First-principles data

Task: estimate the r²SCAN+D3(BJ) result for monoclinic Sc2Bi2Sb2Te9 (space group Cm).
Answer: min. Sc–1NN distance 2.917 Å and distance from Sc to its farthest first-shell neighbor 3.020 Å